First-principles data

NaPdAuO4 (Imma)
functional: r²SCAN + spin-orbit coupling
energy separation of the spin-split valence bands: 0.00 meV
VB spin-splitting coefficient α: 0.00 eV Å
conduction-electron spin splitting: 0.00 meV
conduction-band spin-splitting coefficient α: 0.00 eV Å

Ba4PtCu3 (Pmm2)
functional: r2SCAN
average net Bader charge per Ba atom: 1.06 e
average net Bader charge per Pt atom: -1.55 e
average net Bader charge per Cu atom: -0.90 e

MnFe2Se4 (C2/m)
functional: r2SCAN
Vzz(Mn): 3.56 ×10²¹ V/m²
η of the EFG at Mn: 0.42
absolute value of the nuclear quadrupole coupling constant of manganese: 28.4 MHz
highest zero-field quadrupole resonance frequency of the Mn nuclei: 8.26 MHz
Vzz(Fe): -1.69 ×10²¹ V/m²
η of the EFG at Fe: 0.56

AlSiP (R3m)
functional: r2SCAN
splitting of the top two valence bands: 0.00 eV

PbZrV2O8 (P-3m1)
functional: r2SCAN
me*: 1.60 mₑ

Mg2Rh4AlGe (P4/mmm)
functional: r2SCAN
mean imaginary part of the interband dielectric function from 800 to 2500 nm: 22

Sc4ZrGa5 (P4/mmm)
functional: r2SCAN
mean atomic volume: 19 Å^3/atom

Y8C3S (R-3m)
functional: r²SCAN+rVV10
worst-axis resistivity scaling figure of merit ρ0 × λ: 70.6 ×10⁻¹⁶ Ω m²
current spin polarisation P: 1 %

AgSc(SeO3)2 (Pnma)
functional: r2SCAN
conduction-band density-of-states effective mass: 5.2 mₑ
Nc at 300 K: 3e+20 per cm³
energy of the next conduction band above the lowest one: 0.00 eV
effective mass of a hole (m*h): 5.6 mₑ
mdh*: 11 mₑ
effective density of states for holes at T = 300 K: 8.6e+20 per cm³

B3N3H3F3 (R-3c)
functional: r²SCAN+rVV10
elastic stiffness constant C11: 40.2 GPa
elastic stiffness constant C12: 17.8 GPa
elastic stiffness constant C13: 9.7 GPa
elastic stiffness constant C33: 19.4 GPa
elastic stiffness constant C44: 5.1 GPa
elastic stiffness constant C14: -2.0 GPa

BaS2F10 (C2/c)
functional: r²SCAN+rVV10
average net Bader charge per Ba atom: 1.77 e
average net Bader charge per S atom: 2.51 e
average net Bader charge per F atom: -0.68 e

ZrNi2Zn (P63/mmc)
functional: r2SCAN
CIELAB lightness L*: 76
CIELAB a*: 4
CIELAB b* (+ yellow, − blue): 3
C*: 5